First-principles data

β-Si3N4 in P6_3/m, No. 176 (-2% (10-10) biaxial strain) was studied in PW91, where its conduction-band effective mass equals 0.67 m_e. In the lab, Si3N4 (amorphous) shows an electron mass of 0.5 m_e (film, approximate value).

cubic CsPbCl3 in Pm-3m, No. 221 (with the lattice vectors of CsPbBr3) was studied in RPBE, where its Poisson's ratio (Hill) equals 0.222, its longitudinal wave speed cL in a polycrystal equals 2.344 km s⁻¹, its isotropic aggregate VS equals 1.401 km s⁻¹ and its Debye temperature derived from elastic moduli equals 128.4 K. As measured, unstrained CsPbCl3 (cubic perovskite, Pm-3m) has a Poisson's ratio of 0.373 (323 K, Hill average of single-crystal constants, pulse ultrasonic elastic constants), a longitudinal speed of sound of 2.594 km/s (323 K, isotropic Hill average from single-crystal constants, pulse ultrasonic elastic constants), a transverse speed of sound of 1.166 km/s (single crystal, 323 K, isotropic Hill average from single-crystal elastic constants, ultrasonic pulse) and a Debye temperature of 119 K (323 K, from elastic constants, from Hill average velocities, pulse ultrasonic elastic constants).

Within SevenNet-0+D3(BJ) (machine-learned potential), tetragonal Sr2HfSnO6 in I4/m, No. 87 (ε = +2% along [110], all other strain components zero) (remark: without LO-TO splitting) is found to have a maximum zone-center phonon frequency (no LO-TO splitting) of 755 cm^-1.

SnGeSi6O16 in C2 (-2% biaxial strain in the (010) plane) was studied in GGA-PBE, where its conduction-band effective mass equals 0.75 m_e.

orthorhombic RhCuAl in Pmmm, No. 47 (with the lattice vectors of CoCuAl) was studied in GGA-PBE, where its calculated bandgap energy equals 0.00 eV.

HfTiN2 in P-6m2 was studied in PET-OMAD-S (machine-learned potential), where its elastic stiffness constant C44 equals 120.5 GPa, its Poisson's ratio (Hill) equals 0.245, its longitudinal wave speed cL in a polycrystal equals 6.577 km s⁻¹, its isotropic aggregate VS equals 3.821 km s⁻¹ and its Debye temperature derived from elastic moduli equals 579.3 K.

Within GGA-PBEsol, rock-salt BaS in Fm-3m, No. 225 (+2% [110] uniaxial strain) is found to have a strain-induced change in total energy of 2.070 meV per atom and a stress along the uniaxial loading direction (positive for tension) of 1.114 GPa.

Within PET-OMat-S (machine-learned potential), trigonal Cd2ZnTe3 in P3m1, No. 156 (-2.4% (0001) biaxial strain) is found to have a cell volume per atom of 33.0 Å^3/atom.